Calculations on Nb4InB2As (P-6m2) with DFT (r2SCAN) yield an As quadrupolar asymmetry parameter ηQ of 0.00, a magnitude of the As quadrupole coupling constant of 26.7 MHz and a highest zero-field quadrupole resonance frequency of the As nuclei of 13.3 MHz.
With r2SCAN+rVV10, we obtain for C2H5Cu2N5O5S (P21/c) a shear modulus G of 17.9 GPa, an E-modulus of 46.3 GPa, a Poisson ratio (ν) of 0.29, a ρ of 2.99 g/cm³, an incompressibility K of 33.6 GPa and an elastic anisotropy index Aᵁ of 1.6.
With DFT (r2SCAN), we obtain for Zr4GeC3 (P63/mmc) a shear modulus G of 128 GPa, an E-modulus of 312 GPa, a Poisson ratio (ν) of 0.22, a ρ of 6.62 g/cm³, an incompressibility K of 182 GPa and an elastic anisotropy index Aᵁ of 0.02.
Calculations on LiSrWF8 (I-4) with r2SCAN+U yield a W 5d PDOS per atom integrated over occupied states of 2.9, a tungsten 5d band centre (filled states only, valence band top at zero) of -5.21 eV, a F 2p PDOS per atom integrated over occupied states of 5.6 and a fluorine 2p band centre (filled states only, valence band top at zero) of -4.16 eV.
Calculations on double perovskite Ba2InSbO6 with DFT (r2SCAN) yield an energy separation between the two highest valence bands of 0.00 eV.
With DFT (r2SCAN), we obtain for HfTiMn2 (P4/mmm) a Hf-site Vzz of -1.05 ×10²¹ V/m², a Hf quadrupolar asymmetry parameter ηQ of 0.00, a magnitude of the Hf quadrupole coupling constant of 85.7 MHz, a highest zero-field quadrupole resonance frequency of the Hf nuclei of 18.4 MHz, a Ti-site Vzz of 0.55 ×10²¹ V/m² and a Ti quadrupolar asymmetry parameter ηQ of 0.00.
Calculations on AcNiPuS4 (P-1) with DFT (r2SCAN) yield a Ni 3d PDOS per atom integrated over occupied states of 8.6, a nickel 3d band centre (filled states only, valence band top at zero) of -2.37 eV, an Ac 6d PDOS per atom integrated over occupied states of 1.8, an Ac 5f PDOS per atom integrated over occupied states of 0.4, an actinium 5f band centre (filled states only, valence band top at zero) of -2.73 eV and a Pu 6d PDOS per atom integrated over occupied states of 2.2.
Calculations on La6CS5 (C2/m) with DFT (r2SCAN) yield a shear modulus G of 46.5 GPa, an E-modulus of 118 GPa, a Poisson ratio (ν) of 0.27, a ρ of 5.58 g/cm³, an incompressibility K of 83.8 GPa and an elastic anisotropy index Aᵁ of 1.2.
With DFT (r2SCAN), we obtain for Y2RuGa4Ge2 (I4/mmm) an unscreened Drude plasma energy of 3.73 eV, a minimum unscreened ħω_p over polarizations of 3.11 eV, a position of the lowest plasmon resonance of 14.91 eV, a solar absorptance of an opaque sample of 48 %, a T_vis of a 10 nm film of 27 % and a spectral width of the indefinite-permittivity range of 0.00 eV.
With DFT (r2SCAN), we obtain for FrZnGaF6 (Imma) an E_above_hull of 0.0 meV/atom, a ρ of 5.64 g/cm³ and a ΔEf with SOC of -2.897 eV/atom.
With DFT (r2SCAN), we obtain for TlAgAu2F8 (I-4) an E_above_hull of 57 meV/atom, an E_coh per atom of 2.96 eV/atom, a ρ of 7.67 g/cm³ and a ΔEf with SOC of -1.390 eV/atom.
With hybrid DFT (HSE06), we obtain for K2HfCl6 (P21/c) a computed electronic band gap of 5.59 eV.